TaCuZn2 intermetallic [P4/mmm]
functional: HSE06 hybrid DFT
volume: 14.5 Å³/atom

Ga3AsSb2 [P3m1], at 2 GPa
functional: MACE-MPA-0 (machine-learned potential)
volume: 26.8 Å³/atom

tantalum niobium molybdenum phosphide (TaNb2MoP4) [Pmm2]
functional: DFT-LDA
volume: 15.1 Å³/atom

CsY2TlSe4 [P-6m2], -1% uniaxial strain along [0001]
functional: MS-B86bl
volume: 31.5 Å³/atom

Al4NP2Sb [P-4m2], +0.8% biaxial strain in the (110) plane
functional: r²SCAN+SOC
volume: 19.3 Å³/atom

Sr2Ca2Pb2P2BiSb [Cm]
functional: CAM-B3LYP+SOC
remark: doubtful: it relaxed to a cell whose proportions differ from the given one's by over 8%
volume: 33.1 Å³/atom

Al2Cl2I3Br [P1]
functional: HSE06+D3(BJ)
volume: 29.1 Å³/atom

WMo6 [R-3m]
functional: vdW-DF-cx
volume: 15.4 Å³/atom